Formula & Space group & Method & Bulk modulus K [GPa] \\
\hline
Li2GeSe3 & Cmc2_1 & r²SCAN+rVV10 & 32 \\
Ti2RuIr & P4/mmm & r²SCAN & 237 \\
Sc3AgSb2Te2 & R3m & r²SCAN & 58 \\
NaLi7Zn4Ge4Se8S8 & P1 & r²SCAN+rVV10 & 41 \\